Calculated properties

r2SCAN run on amorphous 1:1:2 indium-gallium-zinc oxide, In atom (bonded to 5 O at 2.06 to 2.41 Å), defect-free, quenched sample 8 (remark: such values missed their lab check, which had only other elements; a learned potential made the glass) finished: ¹¹⁵In quadrupolar coupling constant C_Q = -217 MHz, ηQ = 0.62
harmonic transition-state theory on optB88-vdW//rev-vdW-DF2 run on elementary step cyclo[CCH₂CHCHCHCHCH₂CH]* → cyclo[CCCH₂CHCHCHCHCH₂]* + H* on the Al/Cu-terminated θ-CuAl₂(101) surface (remark: the same calculation in rev-vdW-DF2 missed its lab check on barriers) finished: log10 of the reverse rate constant in s⁻¹ at 300 °C, per site at unit coverages = 5.2
harmonic transition-state theory on rev-vdW-DF2 run on the reaction CH3CH2OH* → CH3CH2O* + H* on Ru(0001) precovered with 9.8 O per nm², 1.02 nm² cell (remark: this method missed its lab check on clean surfaces' barriers; any barrier to entering the layer is left out) finished: log₁₀ of the reaction probability per gas-surface collision at 300 °C, without blocking by the layer = -2.9
PBEsol (partly with r²SCAN force constants) + T-matrix run on zinc-blende InP (F-43m), V on In's site, neutral, 2 unpaired electrons (remark: not checked against measurements; leaves out scattering by the defect's spin or reorientation) finished: lowest-lying phonon scattering resonance frequency, phase-shift derived, sharp or broad = 2.8 THz
rev-vdW-DF2//r²SCAN+rVV10 run on GaF3(01-12) at its fivefold site, ligand transfer F* + SiCl4 → Cl* + SiFCl3, which hands Cl to a top Ga atom (originally bonded to 5 F; already with 1 Cl in place of as many F), 2.01 nm² cell (remark: r2SCAN+rVV10 missed its lab check on barriers; a higher saddle may lie on the way; other bonds change too; the saddle covers only a later part of the step) finished: Ea from the initial state of the path = 0.01 eV, transition-state energy relative to the separated reactants = -0.47 eV
ωB97M-V//r²SCAN+rVV10 run on unmodified (101̄0) surface of B4-type (wurtzite) ZnO, ligand transfer O* + GeF4 → O-GeF3* + F*, which hands F to a top Zn atom (originally bonded to 3 O), 1.34 nm² cell (remark: not checked against measurements) finished: ΔE_ads before reaction (negative if bound) = -2.60 eV, E(product) − E(separated reactants) = -2.35 eV
rev-vdW-DF2 run on the reaction Si2Cl6* → SiCl2SiCl3* + Cl* on Si-terminated CoSi2(111) precovered with 1.8 PF3 per nm², 1.12 nm² cell finished: TS Si···Cl distance (bond cleavage) = 2.32 Å, magnitude of the imaginary vibrational wavenumber at the saddle point, slab kept rigid = 137 1/cm, Q_ads^TS (Bader, net) = -0.23 e, zero-point energy contribution to the forward activation barrier = -0.03 eV
r²SCAN+rVV10 on rescaled r²SCAN geometries run on cubic RuSi (Pm3̄m, no. 221), V_Ru–Br complex, Br next to 8 Si and 4 Ru, including the vacancy's formation, Br taken from Br2 gas, removed Ru referred to the pure element (remark: not checked against measurements) finished: heat of solution without zero-point correction = 7.78 eV, solution energy E_sol with r²SCAN ZPE = 7.80 eV